DFT results

β-ErH2 (Fm-3m) (-2% (110) biaxial strain) was studied in PBEsol+SOC, where its magnetic moment equals 0.8 μB/atom.

Within SevenNet-0 (machine-learned potential), Zn6CuFe (P4/mmm) (remark: not the ground state) is found to have a shear modulus (Hill average) of 19.58 GPa, a Young's modulus (Hill average) of 55.26 GPa, an elastic constant C11 of 125.6 GPa, an elastic constant C12 of 98.64 GPa, an elastic constant C13 of 93.13 GPa and an elastic constant C33 of 116.9 GPa.